When the reaction Si2H6(g) + H* → SiH3* + SiH4(g) (exchange with a surface group; the molecule's Si atom gives one of its own H atoms to the leaving group, and takes the surface's) at a surface Si atom on hydrogen-covered silicon (001)-2×1 surface with its in-plane lattice parameter changed by −3.0% (surface supercell of 2.22 nm²) is calculated with RPBE//r²SCAN+rVV10 (remark: not checked against measurements), the activation barrier from the adsorbed state is 1.50 eV, the ETS relative to separated reactants is 1.93 eV, the barrier for the back reaction of the adsorbed products is 1.91 eV and the overall reaction barrier, maximum energy rise from any state to a subsequent state, including product desorption is 1.93 eV.
We ran HSE06-D3(BJ)//r²SCAN+rVV10 with a ωB97M-V cluster correction on the etch step (*O)2(*S)SiF + CH3F(g) → (*O)2SiF2 + *S(CH3) (CH3F breaking the Si-S back bond; S in place of one of the site's O neighbours) on α-cristobalite SiO2(101) with 4.9 single silanols per nm² (1.63 nm² cell) (remark: r2SCAN+rVV10 missed its lab check on barriers) and found that its energy barrier from the adsorbed reactants to the transition state is 2.11 eV and its TS energy relative to isolated reactants is 1.72 eV.